Calculations on tetragonal Ba4Hf3O10 [I4/mmm] (+1.5% shear strain between [100] and [001]) with DD-r2SCANH+SOC yield a calculated lowest direct bandgap of 6.217 eV.
With HSE06+D3(BJ), we obtain for SbPTeSe2 [Cm] a calculated lowest direct bandgap of 0.412 eV.